Computed values

PdSnS₄ (space group #12), neutral sulfur interstitial, 36-atom supercell; rVV10; calculated largest spacing between adjacent energy levels near the Fermi level 0.251 eV; calculated HOMO-LUMO energy gap ΔE_HL 0.251 eV